Q: What does PBEsol + non-self-consistent spin-orbit coupling on rescaled r2SCAN geometries give for a free-standing 1.12 nm thick (110) film of W (Im-3m) (5 atomic layers, with 7 Cl atoms/nm² adsorbed in an ordered layer on the top face, 300 K, current along [1-1-1]) (remark: not checked against measurements; the adsorbed atoms are so close that they probably repel and overlap)?
A: The ballistic conductance per unit width at E − E_F = -0.2 eV is 11.7 G₀/nm, the ballistic conductance per unit width at E − E_F = -0.1 eV is 11.9 G₀/nm, the ballistic conductance per unit width at E − E_F = +0.1 eV is 11.9 G₀/nm and the ballistic conductance per unit width at E − E_F = +0.2 eV is 13.0 G₀/nm.

Task: estimate the PBEsol on rescaled r2SCAN geometries result for a free-standing 1.14 nm thick (001) film of TaP (I41md) (8 atomic layers, unlike faces with the top one Ta-terminated, with 9 H atoms/nm² adsorbed in an ordered layer on the top face, 300 K, current along the less conductive in-plane <100> axis) (remark: not checked against measurements).
Answer: ballistic conductance per unit width at E − E_F = -0.2 eV 5.21 G₀/nm, ballistic conductance per unit width at E − E_F = -0.1 eV 5.02 G₀/nm, ballistic conductance per unit width at E − E_F = +0.1 eV 4.01 G₀/nm and ballistic conductance per unit width at E − E_F = +0.2 eV 2.70 G₀/nm